First-principles data

Ge in Fd-3m, Fe on Ge's site at the perfect screw dislocation, Burgers vector 1/2⟨110⟩, line along ⟨110⟩, core structure: glide set, reconstructed with a double period, one defect per 16.1 Å of line by r²SCAN (remark: this method missed its lab check in Si) => binding energy to the dislocation (positive if they attract, charge 0) 0.87 eV
α-quartz SiO2 in P3221, S on O's site next to interstitial F, in its lowest form at each charge by r²SCAN (remark: not checked against measurements) => lowest principal value of the elastic dipole (positive if it expands the crystal) (charge +1, Fermi level at the valence band top) 2.8 eV, middle principal value of the elastic dipole (positive if it expands the crystal) (charge +1, Fermi level at the valence band top) 4.9 eV, highest principal value of the elastic dipole (positive if it expands the crystal) (charge +1, Fermi level at the valence band top) 10.6 eV
otherwise H-covered Si(110), band of the bend of SiH bonded to Ge and two Si (2 modes per cell) at the reacting site before the step Br* + H* → HBr(g) (at two bonded surface atoms (Ge-Br and Ge-H)), 1.3 nm² cell by r2SCAN+rVV10 => harmonic wavenumber (intensity-weighted mean) 624 cm-1, harmonic wavenumber with D in place of H 472 cm-1
incoming F atom adsorbed on Ru(0001) with 3.9 O per nm² already on the surface, 1.02 nm² surface supercell by r2SCAN+rVV10//rev-vdW-DF2 (remark: the same calculation in rev-vdW-DF2 missed its lab check on clean surfaces) => adsorption energy (negative if bound) -4.10 eV, change in adsorption energy from the clean surface (positive if weaker) 0.12 eV
P63mc 4H-SiC with 2.78% Zn occupancy of the Si sublattice (1.3×10²¹ cm⁻³), neutral dopant in a periodic supercell, hexagonal site with 4 C neighbors, undoped r2SCAN lattice parameters, 3m site symmetry, without SOC by r²SCAN (remark: not checked against measurements; another form is close in energy, and other methods may prefer it) => shift on doping of the lowest level into which the conduction band edge splits (minority spin) 0.085 eV, spectral weight of the lowest level into which the conduction band edge splits (minority spin) 74 %, shift on doping of the second-lowest level into which the conduction band edge splits (minority spin) 0.335 eV, spectral weight of the second-lowest level into which the conduction band edge splits (minority spin) 23 %
a-In–Ga–Zn–O with cation ratio In:Ga:Zn = 1:1:2, O atom (neighbours Ga at 1.94 Å (which has 4 O), In at 2.10 Å (5 O), In at 2.16 Å (6 O); 1.68 Å from the defect) at an O vacancy (charge +2; the missing O was bonded to 4 In; nearest metals In at 2.3 Å, In at 2.4 Å, In at 2.4 Å, Zn at 2.8 Å and In at 3.3 Å), convolved with a 1 eV broadening function, energies calibrated on the observed peak of ZnO by LAK with a full core hole on r2SCAN geometries (remark: such values missed their lab check; a learned potential made the glass; includes a lasting rearrangement of the glass) => onset of the O K-edge absorption (where the cross-section reaches 0.25 Mb) 531.51 eV, centroid of the O K-edge absorption (over 528 to 548 eV) 538.54 eV, peak energy of the O K-edge absorption (1st of 4 peaks) 533.1 eV, peak energy of the O K-edge absorption (2nd of 4 peaks) 538.2 eV, peak energy of the O K-edge absorption (3rd of 4 peaks) 541.7 eV, peak energy of the O K-edge absorption (4th of 4 peaks) 545.7 eV
theta-alumina, nitrogen–hafnium complex (NO–HfAl), charge -1, spin 1/2, on the Al site with 6 O at a mean 1.93 Å and the O site with 4 Al at a mean 1.93 Å, about Cs symmetry, nucleus: Hf with 1 N at 2.02 Å and 5 O at 2.04 to 2.29 Å, part of the defect and with the most spin by DD-PBE0 on HSE06 geometries (remark: hardly checked against measurements for such a metal; the orbital term is left out, and may be large; the isotropic part lacks core polarization) => isotropic ¹⁷⁷Hf hyperfine coupling a 204 MHz, axial ¹⁷⁷Hf hyperfine coupling b (A∥ = a + 2b) 9.65 MHz
the reaction SiH3CH3* → SiH2CH3* + H* on Si-terminated hexagonal MoSi2(10-11) by harmonic transition-state theory on RPBE//rev-vdW-DF2 => log10 of the backward rate constant in s⁻¹ (300 °C, per site at unit coverages) 1.3, log10 of the reaction probability per collision from the gas (300 °C) -10.2
Al/Ru-terminated RuAl(110) with adsorbed RuHCl(CO)3 by r2SCAN+rVV10//rev-vdW-DF2 (remark: the same calculation in rev-vdW-DF2 missed its lab check; the slab's lower magnetic state isn't used) => formation energy (against Ru(s), CH4(g), H2O(g), HCl(g) and H2(g)) 1.74 eV
B diffusion along the Σ11 (113)[1-10] symmetric tilt grain boundary in fcc Cu by GGA-PBEsol (remark: the same calculation in r2SCAN missed its lab check) => activation energy including any defect formation (along [1-10]) 1.75 eV, activation energy including any defect formation (along [33-2]) 1.75 eV, activation energy in the easiest direction minus the bulk's 0.77 eV, activation energy in the easiest direction minus the bulk's, plus the segregation energy -0.46 eV
a-In–Ga–Zn–O with cation ratio In:Ga:Zn = 2:1:3, O atom (bonded to 1 In and 2 Ga; 3.89 Å from the defect) at an O vacancy holding one H (charge -1; as H on metal; the missing O was bonded to 3 In and 1 Zn; nearest metals In at 2.0 Å, In at 2.1 Å, Zn at 2.4 Å, Zn at 3.2 Å and Zn at 3.2 Å) by LAK on r2SCAN geometries (remark: such values missed their lab check; a learned potential made the glass; it may ionize in a larger cell; metals trap two of the electrons, and in HSE06 such forms are almost never as stable as charge +1; includes a lasting rearrangement of the glass) => quadrupole coupling C_Q of ¹⁷O 4.94 MHz
F2 adsorbed on hydroxylated β-Ga2O3(010), with 5.8 terminal OH and 5.8 bridging OH per nm², coverage 0.73 per nm², intact by r2SCAN+rVV10 (remark: not checked against measurements; partly dissociated, with a bond stretched by over 18%; at best metastable, as a reacted form is lower in r2SCAN+rVV10) => adsorption energy (negative if bound) -0.54 eV